Calculated properties

crystal	symmetry	functional	energy of formation [eV/atom]
NiSe₇Ta₂	#12	r2SCAN+rVV10	-0.70
Ag₂S₂SeSn	#36	r2SCAN+rVV10	-0.28
F₅GaMg	#15	DFT-r2SCAN	-3.24
OZn₂Zr₄	#123	DFT-r2SCAN	-0.99